DFT (PBE) predicts that Tl6NbAsSe8 (P-43m) has an electron band mass of 0.38 m₀.
DFT-LDA gives an atomically thin sheet of rhombohedral SSeW (R3m) (1-layer-thick film) (remark: doubtful) an electron band mass of 0.62 m₀.
r2SCAN+rVV10 predicts that an atomically thin sheet of 2H-Te2W (layer count 3) (remark: doubtful) has an electron band mass of 0.30 m₀.
DFT (PBE) gives monoclinic CdMg3O5Zn (Cm) an electron band mass of 0.28 m₀.
non-SCC DFTB+LJ (tight binding) gives an atomically thin sheet of orthorhombic BN (Fmm2) (1-layer-thick film) an electron band mass of 0.53 m₀.
DFT (PBE) predicts that rhombohedral O8SnTi3 (R-3) has an electron band mass of 1.57 m₀.
DFT (PBEsol) gives tetragonal CaO6PbSnSr (I-4) an electron band mass of 0.25 m₀.
rVV10 predicts that an atomically thin sheet of monoclinic Hf2S2Se4Zr (Cm) (layer count 2) (remark: doubtful) has an electron band mass of 0.42 m₀.